Calculated properties

We ran HSE06 with spin–orbit coupling on holes in Zn2InAsO6 in C2/c and found that its highest power factor over relaxation time (300 K) is 18 ×10¹⁰ W/(m K² s), its highest power factor over relaxation time (600 K) is 26 ×10¹⁰ W/(m K² s) and its highest power factor over relaxation time (900 K) is 28 ×10¹⁰ W/(m K² s).
When electrons in scheelite calcium tungstate is calculated with r²SCAN with spin–orbit coupling, the highest power factor over relaxation time (300 K) is 8.7 ×10¹⁰ W/(m K² s), the highest power factor over relaxation time (600 K) is 16 ×10¹⁰ W/(m K² s) and the highest power factor over relaxation time (900 K) is 18 ×10¹⁰ W/(m K² s).
When electrons in SrLa2S2F4 in I4/mmm is calculated with r²SCAN with spin–orbit coupling, the highest power factor over relaxation time (300 K) is 4.9 ×10¹⁰ W/(m K² s), the highest power factor over relaxation time (600 K) is 11 ×10¹⁰ W/(m K² s) and the highest power factor over relaxation time (900 K) is 16 ×10¹⁰ W/(m K² s).
We ran HSE06 with spin–orbit coupling on holes in Pb<sub>2</sub>AuI<sub>7</sub> (lead gold iodide) in P-1 and found that its highest power factor over relaxation time (300 K) is 11 ×10¹⁰ W/(m K² s), its highest power factor over relaxation time (600 K) is 23 ×10¹⁰ W/(m K² s) and its highest power factor over relaxation time (900 K) is 29 ×10¹⁰ W/(m K² s).